pseudomorphic iron on palladium (110) by PBEsol (remark: the same calculation in r2SCAN+rVV10 missed its lab check on wetting) → layer 1 addition energy per atom, relative to the equilibrium bulk metal (negative: wets) 0.02 eV, ΔE per atom for adding monolayer 2 from unstrained bulk metal 0.70 eV, ΔE per atom for adding monolayer 3 from unstrained bulk metal -0.02 eV, γ(1 ML/substrate) − γ(bare substrate), with μ_metal = E_bulk 0.03 J m-2, mean adatom binding energy in the first ML, gas-phase atom reference (positive = bound) 5.63 eV, E_buried − E_overlayer per film atom, for the first monolayer under the top substrate layer -0.22 eV
pseudomorphic Cu on Pd(111) by r2SCAN+rVV10 (remark: this method missed its lab check on wetting; the program warned about an electronic state; the slab's magnetism may be an artefact) → layer 1 addition energy per atom, relative to the equilibrium bulk metal (negative: wets) 0.02 eV, ΔE per atom for adding monolayer 2 from unstrained bulk metal 0.06 eV, ΔE per atom for adding monolayer 3 from unstrained bulk metal 0.13 eV, γ(1 ML/substrate) − γ(bare substrate), with μ_metal = E_bulk 0.05 J m-2, mean adatom binding energy in the first ML, gas-phase atom reference (positive = bound) 4.11 eV, E_buried − E_overlayer per film atom, for the first monolayer under the top substrate layer -0.24 eV
epitaxial W film lattice-matched in plane to the bare ZrN(100) substrate by RPBE (remark: the same calculation in r2SCAN+rVV10 missed its lab check on wetting) → layer 1 addition energy per atom, relative to the equilibrium bulk metal (negative: wets) 2.68 eV, ΔE per atom for adding monolayer 2 from unstrained bulk metal -1.01 eV, ΔE per atom for adding monolayer 3 from unstrained bulk metal 0.46 eV, γ(1 ML/substrate) − γ(bare substrate), with μ_metal = E_bulk 4.10 J m-2, mean adatom binding energy in the first ML, gas-phase atom reference (positive = bound) 4.98 eV
pseudomorphic Cu on Al(100) by PBEsol (remark: the same calculation in r2SCAN+rVV10 missed its lab check on wetting) → layer 1 addition energy per atom, relative to the equilibrium bulk metal (negative: wets) 0.09 eV, ΔE per atom for adding monolayer 2 from unstrained bulk metal 0.15 eV, ΔE per atom for adding monolayer 3 from unstrained bulk metal 0.04 eV, γ(1 ML/substrate) − γ(bare substrate), with μ_metal = E_bulk 0.18 J m-2, mean adatom binding energy in the first ML, gas-phase atom reference (positive = bound) 3.99 eV, E_buried − E_overlayer per film atom, for the first monolayer under the top substrate layer -0.38 eV
pseudomorphic copper on iridium (111) by RPBE (remark: the same calculation in r2SCAN+rVV10 missed its lab check on wetting) → layer 1 addition energy per atom, relative to the equilibrium bulk metal (negative: wets) -0.20 eV, ΔE per atom for adding monolayer 2 from unstrained bulk metal -0.03 eV, ΔE per atom for adding monolayer 3 from unstrained bulk metal 0.03 eV, γ(1 ML/substrate) − γ(bare substrate), with μ_metal = E_bulk -0.49 J m-2, mean adatom binding energy in the first ML, gas-phase atom reference (positive = bound) 3.24 eV, E_buried − E_overlayer per film atom, for the first monolayer under the top substrate layer 0.34 eV
pseudomorphic ruthenium on tantalum (110) by r2SCAN+rVV10 (remark: this method missed its lab check on wetting) → layer 1 addition energy per atom, relative to the equilibrium bulk metal (negative: wets) -0.23 eV, ΔE per atom for adding monolayer 2 from unstrained bulk metal 0.88 eV, ΔE per atom for adding monolayer 3 from unstrained bulk metal 0.40 eV, γ(1 ML/substrate) − γ(bare substrate), with μ_metal = E_bulk -0.48 J m-2, mean adatom binding energy in the first ML, gas-phase atom reference (positive = bound) 6.90 eV, E_buried − E_overlayer per film atom, for the first monolayer under the top substrate layer 0.01 eV
vanadium film strained to the in-plane lattice constant of bare, titanium-terminated TiN(111) by rev-vdW-DF2 (remark: the same calculation in r2SCAN+rVV10 missed its lab check on wetting; the slab's magnetism may be an artefact) → layer 1 addition energy per atom, relative to the equilibrium bulk metal (negative: wets) 0.55 eV, γ(1 ML/substrate) − γ(bare substrate), with μ_metal = E_bulk 1.14 J m-2
pseudomorphic zinc on gold (100) by PBEsol (remark: the same calculation in r2SCAN+rVV10 missed its lab check on wetting) → layer 1 addition energy per atom, relative to the equilibrium bulk metal (negative: wets) -0.16 eV, ΔE per atom for adding monolayer 2 from unstrained bulk metal -0.05 eV, ΔE per atom for adding monolayer 3 from unstrained bulk metal 0.04 eV, γ(1 ML/substrate) − γ(bare substrate), with μ_metal = E_bulk -0.30 J m-2, mean adatom binding energy in the first ML, gas-phase atom reference (positive = bound) 1.74 eV, E_buried − E_overlayer per film atom, for the first monolayer under the top substrate layer -0.49 eV
pseudomorphic Au on Rh(111) by RPBE (remark: the same calculation in r2SCAN+rVV10 missed its lab check on wetting) → layer 1 addition energy per atom, relative to the equilibrium bulk metal (negative: wets) -0.27 eV, ΔE per atom for adding monolayer 2 from unstrained bulk metal 0.07 eV, γ(1 ML/substrate) − γ(bare substrate), with μ_metal = E_bulk -0.67 J m-2, mean adatom binding energy in the first ML, gas-phase atom reference (positive = bound) 2.73 eV, E_buried − E_overlayer per film atom, for the first monolayer under the top substrate layer 0.83 eV
pseudomorphic tungsten on tantalum (110) by r2SCAN+rVV10 (remark: this method missed its lab check on wetting) → layer 1 addition energy per atom, relative to the equilibrium bulk metal (negative: wets) 0.40 eV, ΔE per atom for adding monolayer 2 from unstrained bulk metal 0.08 eV, ΔE per atom for adding monolayer 3 from unstrained bulk metal 0.10 eV, γ(1 ML/substrate) − γ(bare substrate), with μ_metal = E_bulk 0.84 J m-2, mean adatom binding energy in the first ML, gas-phase atom reference (positive = bound) 7.95 eV, E_buried − E_overlayer per film atom, for the first monolayer under the top substrate layer -0.43 eV
pseudomorphic iridium on ruthenium (0001) by RPBE (remark: the same calculation in r2SCAN+rVV10 missed its lab check on wetting) → layer 1 addition energy per atom, relative to the equilibrium bulk metal (negative: wets) -0.28 eV, ΔE per atom for adding monolayer 2 from unstrained bulk metal 0.09 eV, ΔE per atom for adding monolayer 3 from unstrained bulk metal 0.03 eV, γ(1 ML/substrate) − γ(bare substrate), with μ_metal = E_bulk -0.69 J m-2, mean adatom binding energy in the first ML, gas-phase atom reference (positive = bound) 6.81 eV, E_buried − E_overlayer per film atom, for the first monolayer under the top substrate layer 0.30 eV
pseudomorphic Zn on Fe(100) by RPBE (remark: the same calculation in r2SCAN+rVV10 missed its lab check on wetting) → layer 1 addition energy per atom, relative to the equilibrium bulk metal (negative: wets) -0.63 eV, ΔE per atom for adding monolayer 2 from unstrained bulk metal 0.04 eV, ΔE per atom for adding monolayer 3 from unstrained bulk metal 0.05 eV, γ(1 ML/substrate) − γ(bare substrate), with μ_metal = E_bulk -1.24 J m-2, mean adatom binding energy in the first ML, gas-phase atom reference (positive = bound) 1.37 eV, E_buried − E_overlayer per film atom, for the first monolayer under the top substrate layer 0.98 eV
pseudomorphic zinc on vanadium (100) by RPBE (remark: the same calculation in r2SCAN+rVV10 missed its lab check on wetting; the slab's magnetism may be an artefact) → layer 1 addition energy per atom, relative to the equilibrium bulk metal (negative: wets) -0.67 eV, ΔE per atom for adding monolayer 2 from unstrained bulk metal -0.05 eV, ΔE per atom for adding monolayer 3 from unstrained bulk metal 0.05 eV, γ(1 ML/substrate) − γ(bare substrate), with μ_metal = E_bulk -1.18 J m-2, mean adatom binding energy in the first ML, gas-phase atom reference (positive = bound) 1.41 eV, E_buried − E_overlayer per film atom, for the first monolayer under the top substrate layer 1.15 eV
pseudomorphic silver on gold (100) by rev-vdW-DF2 (remark: the same calculation in r2SCAN+rVV10 missed its lab check on wetting) → layer 1 addition energy per atom, relative to the equilibrium bulk metal (negative: wets) -0.08 eV, ΔE per atom for adding monolayer 2 from unstrained bulk metal -0.03 eV, ΔE per atom for adding monolayer 3 from unstrained bulk metal 0.01 eV, γ(1 ML/substrate) − γ(bare substrate), with μ_metal = E_bulk -0.15 J m-2, mean adatom binding energy in the first ML, gas-phase atom reference (positive = bound) 2.84 eV, E_buried − E_overlayer per film atom, for the first monolayer under the top substrate layer -0.11 eV
pseudomorphic platinum on silver (111) by RPBE (remark: the same calculation in r2SCAN+rVV10 missed its lab check on wetting) → layer 1 addition energy per atom, relative to the equilibrium bulk metal (negative: wets) 0.34 eV, ΔE per atom for adding monolayer 2 from unstrained bulk metal 0.34 eV, ΔE per atom for adding monolayer 3 from unstrained bulk metal 0.03 eV, γ(1 ML/substrate) − γ(bare substrate), with μ_metal = E_bulk 0.71 J m-2, mean adatom binding energy in the first ML, gas-phase atom reference (positive = bound) 4.49 eV, E_buried − E_overlayer per film atom, for the first monolayer under the top substrate layer -0.29 eV
pseudomorphic Nb/ML-MoS2, where ML denotes a single layer of MoS2 by PBEsol (remark: the same calculation in r2SCAN+rVV10 missed its lab check on wetting) → layer 1 addition energy per atom, relative to the equilibrium bulk metal (negative: wets) 1.51 eV, ΔE per atom for adding monolayer 2 from unstrained bulk metal 0.01 eV, ΔE per atom for adding monolayer 3 from unstrained bulk metal 0.00 eV, γ(1 ML/substrate) − γ(bare substrate), with μ_metal = E_bulk 2.83 J m-2
pseudomorphic platinum on rhodium (110) by rev-vdW-DF2 (remark: the same calculation in r2SCAN+rVV10 missed its lab check on wetting) → layer 1 addition energy per atom, relative to the equilibrium bulk metal (negative: wets) -0.33 eV, ΔE per atom for adding monolayer 2 from unstrained bulk metal -0.06 eV, ΔE per atom for adding monolayer 3 from unstrained bulk metal 0.06 eV, γ(1 ML/substrate) − γ(bare substrate), with μ_metal = E_bulk -0.51 J m-2, E_buried − E_overlayer per film atom, for the first monolayer under the top substrate layer 0.23 eV
pseudomorphic osmium on palladium (111) by r2SCAN+rVV10 (remark: this method missed its lab check on wetting; the program warned about an electronic state; the slab's magnetism may be an artefact) → layer 1 addition energy per atom, relative to the equilibrium bulk metal (negative: wets) 1.18 eV, ΔE per atom for adding monolayer 2 from unstrained bulk metal -0.32 eV, ΔE per atom for adding monolayer 3 from unstrained bulk metal -0.01 eV, γ(1 ML/substrate) − γ(bare substrate), with μ_metal = E_bulk 2.87 J m-2, mean adatom binding energy in the first ML, gas-phase atom reference (positive = bound) 7.39 eV, E_buried − E_overlayer per film atom, for the first monolayer under the top substrate layer -0.61 eV
pseudomorphic rhenium on silver (110) by rev-vdW-DF2 (remark: the same calculation in r2SCAN+rVV10 missed its lab check on wetting) → layer 1 addition energy per atom, relative to the equilibrium bulk metal (negative: wets) 3.83 eV, ΔE per atom for adding monolayer 2 from unstrained bulk metal -0.86 eV, ΔE per atom for adding monolayer 3 from unstrained bulk metal 0.01 eV, γ(1 ML/substrate) − γ(bare substrate), with μ_metal = E_bulk 5.14 J m-2, mean adatom binding energy in the first ML, gas-phase atom reference (positive = bound) 4.26 eV, E_buried − E_overlayer per film atom, for the first monolayer under the top substrate layer -0.91 eV
pseudomorphic Au on Os(0001) by PBEsol (remark: the same calculation in r2SCAN+rVV10 missed its lab check on wetting) → layer 1 addition energy per atom, relative to the equilibrium bulk metal (negative: wets) -0.47 eV, ΔE per atom for adding monolayer 2 from unstrained bulk metal -0.02 eV, ΔE per atom for adding monolayer 3 from unstrained bulk metal 0.06 eV, γ(1 ML/substrate) − γ(bare substrate), with μ_metal = E_bulk -1.17 J m-2, mean adatom binding energy in the first ML, gas-phase atom reference (positive = bound) 4.20 eV, E_buried − E_overlayer per film atom, for the first monolayer under the top substrate layer 1.78 eV
pseudomorphic nickel on molybdenum (100) by rev-vdW-DF2 (remark: the same calculation in r2SCAN+rVV10 missed its lab check on wetting) → layer 1 addition energy per atom, relative to the equilibrium bulk metal (negative: wets) -0.44 eV, ΔE per atom for adding monolayer 2 from unstrained bulk metal -0.08 eV, ΔE per atom for adding monolayer 3 from unstrained bulk metal 0.39 eV, γ(1 ML/substrate) − γ(bare substrate), with μ_metal = E_bulk -0.71 J m-2, E_buried − E_overlayer per film atom, for the first monolayer under the top substrate layer 0.74 eV
pseudomorphic silver on aluminum (111) by rev-vdW-DF2 (remark: the same calculation in r2SCAN+rVV10 missed its lab check on wetting) → layer 1 addition energy per atom, relative to the equilibrium bulk metal (negative: wets) -0.04 eV, ΔE per atom for adding monolayer 2 from unstrained bulk metal -0.01 eV, ΔE per atom for adding monolayer 3 from unstrained bulk metal 0.02 eV, γ(1 ML/substrate) − γ(bare substrate), with μ_metal = E_bulk -0.10 J m-2, mean adatom binding energy in the first ML, gas-phase atom reference (positive = bound) 2.81 eV, E_buried − E_overlayer per film atom, for the first monolayer under the top substrate layer -0.03 eV
pseudomorphic platinum on niobium (110) by r2SCAN+rVV10 (remark: this method missed its lab check on wetting) → layer 1 addition energy per atom, relative to the equilibrium bulk metal (negative: wets) -1.09 eV, ΔE per atom for adding monolayer 2 from unstrained bulk metal 0.43 eV, ΔE per atom for adding monolayer 3 from unstrained bulk metal 0.21 eV, γ(1 ML/substrate) − γ(bare substrate), with μ_metal = E_bulk -2.28 J m-2, mean adatom binding energy in the first ML, gas-phase atom reference (positive = bound) 7.20 eV, E_buried − E_overlayer per film atom, for the first monolayer under the top substrate layer 0.43 eV
pseudomorphic Zn on Ir(100) by r2SCAN+rVV10 (remark: this method missed its lab check on wetting) → layer 1 addition energy per atom, relative to the equilibrium bulk metal (negative: wets) -1.18 eV, ΔE per atom for adding monolayer 2 from unstrained bulk metal 0.05 eV, ΔE per atom for adding monolayer 3 from unstrained bulk metal 0.03 eV, γ(1 ML/substrate) − γ(bare substrate), with μ_metal = E_bulk -2.57 J m-2, mean adatom binding energy in the first ML, gas-phase atom reference (positive = bound) 2.86 eV, E_buried − E_overlayer per film atom, for the first monolayer under the top substrate layer 1.06 eV
pseudomorphic molybdenum on zinc (0001) by rev-vdW-DF2 (remark: the same calculation in r2SCAN+rVV10 missed its lab check on wetting) → layer 1 addition energy per atom, relative to the equilibrium bulk metal (negative: wets) 1.39 eV, γ(1 ML/substrate) − γ(bare substrate), with μ_metal = E_bulk 3.72 J m-2, mean adatom binding energy in the first ML, gas-phase atom reference (positive = bound) 5.37 eV, E_buried − E_overlayer per film atom, for the first monolayer under the top substrate layer -0.57 eV
epitaxial Re film lattice-matched in plane to the bare TaC(100) substrate by RPBE (remark: the same calculation in r2SCAN+rVV10 missed its lab check on wetting) → layer 1 addition energy per atom, relative to the equilibrium bulk metal (negative: wets) 1.82 eV, ΔE per atom for adding monolayer 2 from unstrained bulk metal -0.50 eV, ΔE per atom for adding monolayer 3 from unstrained bulk metal 0.33 eV, γ(1 ML/substrate) − γ(bare substrate), with μ_metal = E_bulk 2.94 J m-2, mean adatom binding energy in the first ML, gas-phase atom reference (positive = bound) 5.22 eV
pseudomorphic rhodium on zirconium (0001) by rev-vdW-DF2 (remark: the same calculation in r2SCAN+rVV10 missed its lab check on wetting) → layer 1 addition energy per atom, relative to the equilibrium bulk metal (negative: wets) -0.67 eV, ΔE per atom for adding monolayer 2 from unstrained bulk metal 1.41 eV, ΔE per atom for adding monolayer 3 from unstrained bulk metal 0.44 eV, γ(1 ML/substrate) − γ(bare substrate), with μ_metal = E_bulk -1.21 J m-2, mean adatom binding energy in the first ML, gas-phase atom reference (positive = bound) 6.78 eV, E_buried − E_overlayer per film atom, for the first monolayer under the top substrate layer -0.20 eV
pseudomorphic osmium on magnesium (0001) by r2SCAN+rVV10 (remark: this method missed its lab check on wetting) → layer 1 addition energy per atom, relative to the equilibrium bulk metal (negative: wets) 3.00 eV, ΔE per atom for adding monolayer 2 from unstrained bulk metal 0.93 eV, ΔE per atom for adding monolayer 3 from unstrained bulk metal 0.89 eV, γ(1 ML/substrate) − γ(bare substrate), with μ_metal = E_bulk 5.50 J m-2, mean adatom binding energy in the first ML, gas-phase atom reference (positive = bound) 5.56 eV, E_buried − E_overlayer per film atom, for the first monolayer under the top substrate layer -1.48 eV
pseudomorphic Ti on Pd(111) by r2SCAN+rVV10 (remark: this method missed its lab check on wetting; the program warned about an electronic state; the slab's magnetism may be an artefact) → layer 1 addition energy per atom, relative to the equilibrium bulk metal (negative: wets) -0.30 eV, ΔE per atom for adding monolayer 2 from unstrained bulk metal -0.07 eV, γ(1 ML/substrate) − γ(bare substrate), with μ_metal = E_bulk -0.73 J m-2, mean adatom binding energy in the first ML, gas-phase atom reference (positive = bound) 5.17 eV, E_buried − E_overlayer per film atom, for the first monolayer under the top substrate layer -1.13 eV
epitaxial Mg film lattice-matched in plane to the bare MgO(100) substrate by rev-vdW-DF2 (remark: the same calculation in r2SCAN+rVV10 missed its lab check on wetting) → layer 1 addition energy per atom, relative to the equilibrium bulk metal (negative: wets) 0.41 eV, ΔE per atom for adding monolayer 2 from unstrained bulk metal 0.13 eV, ΔE per atom for adding monolayer 3 from unstrained bulk metal 0.06 eV, γ(1 ML/substrate) − γ(bare substrate), with μ_metal = E_bulk 0.74 J m-2, mean adatom binding energy in the first ML, gas-phase atom reference (positive = bound) 0.97 eV